Task: estimate the HSE06+D3(BJ) result for S substituting for O near the interface of amorphous HfO2 on single-layer MoS2 (1.4 Å into the amorphous HfO2 from interface 2, at a site bonded to 3 Hf) (remark: one site in one model; one charge is only metastable; the glass itself may hold the carrier; includes a wider rearrangement of the stack; not converged with the cell's size; an unsure charge correction; its depth differs with its charge; this method missed its lab check).
Answer: transition level above valence band of monolayer MoS2 (+5/+4) -0.10 eV, transition level below conduction band of monolayer MoS2 (+5/+4) 2.22 eV, transition level above valence band of amorphous HfO2 (+5/+4) 0.80 eV and transition level below conduction band of amorphous HfO2 (+5/+4) 4.75 eV